Calculated properties

Task: estimate the PBEsol on HSE06 geometries result for Zr-site Tc (Tc_Zr) in monoclinic zirconium oxide [P2₁/c, monoclinic] (charge -3, spin 1, about C1 symmetry, nucleus: O with 3 Zr at 2.06 to 2.16 Å, 2.96 Å from the atom with the most spin) (remark: this charge is never the stable one; the ground state is unsure).
Answer: Fermi contact hyperfine coupling a_iso of ¹⁷O -13.1 MHz, A_dip(¹⁷O) (A∥ = A_iso + 2A_dip) -2.26 MHz, ¹⁷O quadrupolar coupling constant CQ -0.60 MHz and net spin within the atom's Voronoi cell 0.043 electrons

Q: What does harmonic transition-state theory on rev-vdW-DF2 give for the reaction Ru(acac)2(CO)2* → Ru(acac)2(CO)* + CO* on Al-terminated RuAl(100) precovered with 14.9 Al per nm² (1.61 nm² cell, acac: acetylacetonate) (remark: this method missed its lab check on clean surfaces' barriers; the program warned about an electronic state; an adsorbed state may be short-lived; the layer is metastable; may be too fast, as any rise to the separated fragments isn't counted)?
A: The log10(kf/s⁻¹) at 200 °C is 3.3, the log10(kf/s⁻¹) at 300 °C is 5.0 and the log10(kf/s⁻¹) at 400 °C is 6.3.

Q: What does LAK on r²SCAN geometries give for an O atom (bonded to 2 Ga and 1 Zn; 3.21 Å from the defect) at an O vacancy (charge 0; the missing O was bonded to 3 Ga; nearest metals Ga at 1.3 Å, Ga at 1.4 Å, Ga at 3.0 Å, Ga at 3.2 Å and Ga at 3.5 Å) in Ga-Zn-O in the amorphous phase (Ga:Zn at. ratio 5:1) (remark: such values missed their lab check; a learned potential made the glass; includes a lasting rearrangement of the glass; the sign means little, as η is near 1)?
A: The ¹⁷O QCC (C_Q) is 5.15 MHz.

Q: What does r²SCAN+rVV10 give for an adatom of N on free-standing monolayer ZrNCl (β) (remark: the same atoms are lower as another defect; not checked against measurements)?
A: The binding energy of the free neutral atom to the sheet (positive if bound) is -0.08 eV.

Q: What does RPBE on rescaled r²SCAN geometries give for a free-standing (111) slab, 1.14 nm thick, of tantalum mononitride [Fm3̄m, cubic] (9 atomic layers thick, Ta-terminated top and bottom, current in the [101̄] direction at 300 K) (remark: not checked against measurements)?
A: The ballistic conductance divided by width (Gb/W) is 14.1 G₀/nm, the area-normalized ballistic conductance is 0.945 ×10¹⁵ S/m², the ratio of ballistic conductance per cross-sectional area to that of the bulk is 0.585 and the conductivity ratio σ/σ_bulk assuming equal, constant relaxation times is 0.343.

Task: estimate the r²SCAN molecular dynamics result for the recoil ejection of AlF from the surface of initially bare α-Al2O3(0001), then modified (O replaced by 2 F: 10.2 per nm²) (kick along the outward normal to the group AlF as a whole with ligands that it shared with its neighbours, which has 1 Al-O, 3 Al-F and 1 F-Al bonds to the surface and whose Al lies 2.74 Å below the highest atom, 1.37 nm² cell at 0 K, one trajectory after a recoil of 19.17 eV, the departing fragment being the kicked atoms with any ligands that hung on them, less any that have broken away).
Answer: departing fragment's kinetic energy normal to the surface at 6.04 fs 17.18 eV, departing fragment's kinetic energy normal to the surface at 12.22 fs 14.37 eV, departing fragment's kinetic energy normal to the surface at 18.79 fs 11.14 eV, departing fragment's kinetic energy normal to the surface at 26.94 fs 7.74 eV, departing fragment's kinetic energy normal to the surface at 37.43 fs 4.21 eV and departing fragment's kinetic energy normal to the surface at 51.76 fs 1.60 eV

Task: estimate the r²SCAN on HSE06 geometries result for C on B's site next to S on N's site in BN [F-43m] (charge +1, spin 1/2, about C3v symmetry, nucleus: C with 3 N at 1.46 Å and 1 S at 1.99 Å, part of the defect and with the most spin).
Answer: net spin within the atom's Voronoi cell 0.491 electrons

Task: estimate the r²SCAN result for InGaZnO4 (R3m) with S on 1.56% of the O sites (7.7×10²⁰ cm⁻³) (crystal with Ga and Zn in separate layers, periodic array of neutral dopants, site beside 1 Ga and 3 Zn, at the undoped r2SCAN lattice, site symmetry 3m, no spin-orbit coupling) (remark: not checked against measurements; another form is close in energy, and other methods may prefer it).
Answer: dopant-induced energy shift of the lowest-lying state split from the valence-band edge -0.170 eV, SW of the lowest VBM sublevel 43 %, shift of the second-lowest VBM sublevel (doped − undoped) 0.205 eV and spectral weight of the second-lowest VBM-derived level 50 %

Q: What does r²SCAN with HSE06 band edges give for Mg-site P (P_Mg) in ordered Mg₀.₁₂₅Zn₀.₈₇₅Se [F4̄3m, cubic] (chemically ordered alloy) (remark: an unsure finite-size correction; a charge may not be stable; the host's gap may be too narrow)?
A: The ε(+3/+2) − Ev is 0.31 eV and the Ec − ε(+3/+2) is 2.19 eV.

Task: estimate the r²SCAN+rVV10 result for the reaction O-VCl3* + NH3 → O-VCl2(NH2)* + HCl (co-reactant's ligand exchange; following O-H* + VCl4 → O-VCl3* + HCl; the grafted V is bonded to one O and one OH of the surface) on α-cristobalite SiO2(101) with 4.9 single silanols per nm² (1.63 nm² cell) (remark: this method missed its lab check on barriers; a lower path may exist).
Answer: surface reaction barrier from the adsorbed reactant, E_act 1.69 eV, ETS − E(separated reactants) 0.38 eV, reverse reaction barrier relative to the adsorbed product state 0.11 eV and maximum uphill energy along the full pathway through desorption, from any state to any later one 1.93 eV

Task: estimate the r²SCAN result for Ga-site Ta (Ta_Ga) in beta-gallia (6-fold O-coordinated Ga site, mean distance 2.00 Å, total magnetic moment 0 μB for q = +2 and 1 μB for q = +1) (remark: one charge would lose its carrier to a band; the host also self-traps holes; from an extrapolated curve; such barriers missed their lab check, and real ones can be far lower).
Answer: Marcus barrier height for hole trapping at the defect with charge +1 1.37 eV

Task: estimate the binary-encounter-Bethe (BEB) theory on G0W0 levels//ωB97X-D3(BJ) result for gaseous CCl2I2 (name: dichlorodiiodomethane) (remark: not checked against measurements).
Answer: total cross section for ionization by electron impact at 10 eV 0.0844 Å², total cross section for ionization by electron impact at 12 eV 1.52 Å², total cross section for ionization by electron impact at 15 eV 4.66 Å², total cross section for ionization by electron impact at 20 eV 9.46 Å², total cross section for ionization by electron impact at 30 eV 15.3 Å² and total cross section for ionization by electron impact at 50 eV 19.2 Å²